Calculated properties

Within PW6B95-D3(BJ)//ωB97X-D3(BJ), the gas-phase ligand exchange via proton transfer InCl3 + (CH3)3CNH2 → In((CH3)3CNH)Cl2 + HCl is found to have an enthalpy of reaction at 298 K of 83.9 kJ/mol. the exchange reaction GeH4(g) + Al(CH3)2Cl(g) → GeH3Cl(g) + AlH(CH3)2(g) was studied in PW6B95-D3(BJ)//ωB97X-D3(BJ) (remark: not checked against measurements), where its enthalpy of reaction at 298 K equals 105.9 kJ/mol. the gas-phase ligand exchange Mo(CH2CHCH2)4 + Zn(C2H5)2 → Mo(CH2CHCH2)3(C2H5) + Zn(CH2CHCH2)(C2H5) was studied in ωB97M-V//ωB97X-D3(BJ) (remark: not checked against measurements), where its enthalpy of reaction at 298 K equals 45.7 kJ/mol, its reaction free energy ΔG at 100 °C and 1 bar equals 34.8 kJ/mol, its reaction free energy ΔG at 200 °C and 1 bar equals 32.1 kJ/mol, its reaction free energy ΔG at 300 °C and 1 bar equals 29.5 kJ/mol and its reaction free energy ΔG at 400 °C and 1 bar equals 26.9 kJ/mol. the gas-phase silylation reaction Ta(CH3O)5 + SiH4 → Ta(CH3O)4(SiH3) + CH3OH was studied in PW6B95-D3(BJ)//ωB97X-D3(BJ) (remark: not checked against measurements), where its enthalpy of reaction at 298 K equals 121.4 kJ/mol. the gas-phase ligand exchange via proton transfer IrCl3 + HN(CH3)2 → Ir(N(CH3)2)Cl2 + HCl was studied in PBE0-D3(BJ)//ωB97X-D3(BJ) (remark: the same calculation in ωB97M-V missed its lab check on transition metals' reaction enthalpies; strong spin-orbit coupling is left out), where its enthalpy of reaction at 298 K equals -63.1 kJ/mol. Within r2SCAN-D4//ωB97X-D3(BJ), the gas-phase reaction WOCl3F + HCl → WOCl4 + HF (remark: the same calculation in ωB97M-V missed its lab check on transition metals' reaction enthalpies) is found to have an enthalpy of reaction at 298 K of 27.8 kJ/mol. the gas-phase ligand exchange PtH3F3 + SiH4 → PtH4F2 + SiH3F was studied in CCSD(T)//ωB97X-D3(BJ) (remark: not checked against measurements; a species has a lower, rearranged form; strong spin-orbit coupling is left out; a species is a high-lying triplet, not what would really form), where its enthalpy of reaction at 298 K equals -240.0 kJ/mol. Within ωB97M-V//ωB97X-D3(BJ), the gas-phase ligand exchange HfH3I + SiH4 → HfH4 + SiH3I (remark: not checked against measurements) is found to have an enthalpy of reaction at 298 K of 125.0 kJ/mol, a reaction free energy ΔG at 100 °C and 1 bar of 125.4 kJ/mol, a reaction free energy ΔG at 200 °C and 1 bar of 125.4 kJ/mol, a reaction free energy ΔG at 300 °C and 1 bar of 125.5 kJ/mol and a reaction free energy ΔG at 400 °C and 1 bar of 125.4 kJ/mol. Within r2SCAN-D4//ωB97X-D3(BJ), the gas-phase reaction Ta(CH3)3Cl2 + HBr → Ta(CH3)2BrCl2 + CH4 (remark: the same calculation in ωB97M-V missed its lab check on transition metals' reaction enthalpies) is found to have an enthalpy of reaction at 298 K of -157.4 kJ/mol. Within ωB97M-V//ωB97X-D3(BJ), the gas-phase reaction (C5H5)Ta(CO)4 + HCl → TaCl(CO)4 + C5H6 (remark: this method missed its lab check on transition metals' reaction enthalpies) is found to have an enthalpy of reaction at 298 K of 95.2 kJ/mol, a reaction free energy ΔG at 100 °C and 1 bar of 85.3 kJ/mol, a reaction free energy ΔG at 200 °C and 1 bar of 82.5 kJ/mol, a reaction free energy ΔG at 300 °C and 1 bar of 79.8 kJ/mol and a reaction free energy ΔG at 400 °C and 1 bar of 77.2 kJ/mol. Within r2SCAN-D4//ωB97X-D3(BJ), the homogeneous gas reaction W(CH3)6 + SiF2 → W(SiF2CH3)(CH3)5 (bond insertion) (remark: the same calculation in ωB97M-V missed its lab check on transition metals' reaction enthalpies) is found to have an enthalpy of reaction at 298 K of -225.5 kJ/mol. Within CCSD(T)//ωB97X-D3(BJ), the exchange reaction HfH2F2(g) + AlH3(g) → HfH3F(g) + AlH2F(g) (remark: not checked against measurements) is found to have an enthalpy of reaction at 298 K of 54.4 kJ/mol. the gas-phase reaction MoO2(acac)2 + SiH4 ⟶ Mo(SiH3O)(acac)2(OH), an addition (acac: acetylacetonate) was studied in PBE0-D3(BJ)//ωB97X-D3(BJ) (remark: not checked against measurements), where its enthalpy of reaction at 298 K equals -131.9 kJ/mol. the gas-phase reaction Ti(NH2)F3 + NH3 → Ti(NH2)2F2 + HF was studied in r2SCAN-D4//ωB97X-D3(BJ) (remark: the same calculation in ωB97M-V missed its lab check on transition metals' reaction enthalpies), where its enthalpy of reaction at 298 K equals 105.2 kJ/mol. the gas-phase protolysis Rh(CH2CHCH2)3 + PH3 → Rh(CH2CHCH2)2(PH2) + CH3CHCH2 was studied in ωB97M-V//ωB97X-D3(BJ) (remark: this method missed its lab check on transition metals' reaction enthalpies), where its enthalpy of reaction at 298 K equals -12.3 kJ/mol, its reaction free energy ΔG at 100 °C and 1 bar equals -28.0 kJ/mol, its reaction free energy ΔG at 200 °C and 1 bar equals -32.1 kJ/mol, its reaction free energy ΔG at 300 °C and 1 bar equals -36.0 kJ/mol and its reaction free energy ΔG at 400 °C and 1 bar equals -39.9 kJ/mol. Within ωB97M-V//ωB97X-D3(BJ), the gas-phase ligand exchange Sb(N(CH3)2)3 + AlH3 → SbH(N(CH3)2)2 + AlH2(N(CH3)2) (remark: not checked against measurements) is found to have an enthalpy of reaction at 298 K of -83.8 kJ/mol, a reaction free energy ΔG at 100 °C and 1 bar of -93.3 kJ/mol, a reaction free energy ΔG at 200 °C and 1 bar of -96.3 kJ/mol, a reaction free energy ΔG at 300 °C and 1 bar of -99.4 kJ/mol and a reaction free energy ΔG at 400 °C and 1 bar of -102.5 kJ/mol. the gas-phase oxidative addition Ru(Me-amd)2(CO) + CH3CH2I → Ru(Me-amd)2(C2H5)I(CO) (Me-amd: N,N'-dimethylacetamidinate) was studied in r2SCAN-D4//ωB97X-D3(BJ) (remark: the same calculation in ωB97M-V missed its lab check on transition metals' reaction enthalpies; the path may end in a higher isomer of the product), where its enthalpy of reaction at 298 K equals -68.2 kJ/mol. the exchange reaction ScBr3(g) + Al(C2H5)3(g) → Sc(C2H5)Br2(g) + Al(C2H5)2Br(g) was studied in CCSD(T)//ωB97X-D3(BJ) (remark: not checked against measurements), where its enthalpy of reaction at 298 K equals 19.2 kJ/mol. Within ωB97M-V//ωB97X-D3(BJ), the formation of Rh(CH2CHCH2)(SiH2Cl)Cl(CO)2 from Rh(CH2CHCH2)(CO)2 and SiH2Cl2 by gas-phase oxidative addition (remark: this method missed its lab check on transition metals' reaction enthalpies; the path may end in a higher isomer of the product) is found to have an enthalpy of reaction at 298 K of 9.7 kJ/mol, a reaction free energy ΔG at 100 °C and 1 bar of 77.1 kJ/mol, a reaction free energy ΔG at 200 °C and 1 bar of 95.7 kJ/mol, a reaction free energy ΔG at 300 °C and 1 bar of 114.2 kJ/mol and a reaction free energy ΔG at 400 °C and 1 bar of 132.5 kJ/mol. Within PW6B95-D3(BJ)//ωB97X-D3(BJ), the gas-phase protolysis SiH(N(CH3)2)3 + HBr → SiBr(N(CH3)2)3 + H2 is found to have an enthalpy of reaction at 298 K of -105.3 kJ/mol. the gas-phase ligand exchange via proton transfer TaI5 + CH3CH(CH3)OH → Ta(CH3CH(CH3)O)I4 + HI was studied in PW6B95-D3(BJ)//ωB97X-D3(BJ) (remark: the same calculation in ωB97M-V missed its lab check on transition metals' reaction enthalpies), where its enthalpy of reaction at 298 K equals -52.7 kJ/mol. the gas-phase oxidative addition RhCl(CO)2 + H2S → RhH(SH)Cl(CO)2 was studied in r2SCAN-D4//ωB97X-D3(BJ) (remark: the same calculation in ωB97M-V missed its lab check on transition metals' reaction enthalpies), where its enthalpy of reaction at 298 K equals -58.9 kJ/mol. Within PW6B95-D3(BJ)//ωB97X-D3(BJ), the gas-phase oxidative insertion of Cu(acac) into CH3OH to give CuH(CH3O)(acac) (acac: acetylacetonate) (remark: the same calculation in ωB97M-V missed its lab check on transition metals' reaction enthalpies; a species has a lower, rearranged form) is found to have an enthalpy of reaction at 298 K of 105.4 kJ/mol. Within ωB97M-V//ωB97X-D3(BJ), the gas-phase silylation reaction BBr3 + SiH2Cl2 → BBr2SiHCl2 + HBr (remark: not checked against measurements) is found to have an enthalpy of reaction at 298 K of 76.2 kJ/mol, a reaction free energy ΔG at 100 °C and 1 bar of 75.4 kJ/mol, a reaction free energy ΔG at 200 °C and 1 bar of 76.0 kJ/mol, a reaction free energy ΔG at 300 °C and 1 bar of 76.6 kJ/mol and a reaction free energy ΔG at 400 °C and 1 bar of 77.3 kJ/mol. the gas-phase protolysis Ru(dmpd)2 + N2H4 → Ru(NH2NH)(dmpd) + Hdmpd (Hdmpd: 2,4-dimethyl-1,3-pentadiene, dmpd: 2,4-dimethylpentadienyl) was studied in PW6B95-D3(BJ)//ωB97X-D3(BJ) (remark: the same calculation in ωB97M-V missed its lab check on transition metals' reaction enthalpies), where its enthalpy of reaction at 298 K equals 114.4 kJ/mol. Within r2SCAN-D4//ωB97X-D3(BJ), the gas-phase ligand exchange NbH3Cp2 + AlH3 → NbH4Cp + AlH2Cp (remark: not checked against measurements) is found to have an enthalpy of reaction at 298 K of 215.1 kJ/mol. Within CCSD(T)//ωB97X-D3(BJ), the gas-phase reaction Ta(CH3)Cl2I2 + HI → TaCl2I3 + CH4 (remark: the same calculation in ωB97M-V missed its lab check on transition metals' reaction enthalpies) is found to have an enthalpy of reaction at 298 K of -126.5 kJ/mol. the exchange reaction TaHF4(g) + AlH3(g) → TaH2F3(g) + AlH2F(g) was studied in ωB97M-V//ωB97X-D3(BJ) (remark: not checked against measurements), where its enthalpy of reaction at 298 K equals -2.0 kJ/mol, its reaction free energy ΔG at 100 °C and 1 bar equals -7.1 kJ/mol, its reaction free energy ΔG at 200 °C and 1 bar equals -8.4 kJ/mol, its reaction free energy ΔG at 300 °C and 1 bar equals -9.6 kJ/mol and its reaction free energy ΔG at 400 °C and 1 bar equals -10.8 kJ/mol. the gas-phase reaction Ga(C2H5)(OH)2 + H2O → Ga(OH)3 + C2H6 was studied in PBE0-D3(BJ)//ωB97X-D3(BJ), where its enthalpy of reaction at 298 K equals -57.8 kJ/mol. Within r2SCAN-D4//ωB97X-D3(BJ), the gas-phase ligand exchange via proton transfer GaF3 + CH3CH(CH3)OH → Ga(CH3CH(CH3)O)F2 + HF is found to have an enthalpy of reaction at 298 K of 10.8 kJ/mol. Within PW6B95-D3(BJ)//ωB97X-D3(BJ), the gas-phase addition pathway from OsO4 + HI to OsO3(OH)I (remark: not checked against measurements) is found to have an enthalpy of reaction at 298 K of 39.4 kJ/mol. Within PBE0-D3(BJ)//ωB97X-D3(BJ), the gas-phase protolysis MoH(O)2Br + H2 → MoH2(O)2 + HBr (remark: the same calculation in ωB97M-V missed its lab check on transition metals' reaction enthalpies) is found to have an enthalpy of reaction at 298 K of 143.6 kJ/mol.